| formula | system | theory | longest Co-N bond length in the adsorbate [Å] | longest C-N bond length in the adsorbate [Å] | longest Co-C bond length in the adsorbate [Å] |
|---|---|---|---|---|---|
| Co(CH3CH(CH3)NCHCNCH(CH3)CH3)(iPr-dad) adsorbed on Co/Si-terminated CoSi2(110) | iPr-dad: 1,4-diisopropyl-1,4-diazabutadiene | rev-vdW-DF2 | 1.92 | 1.49 | 2.17 |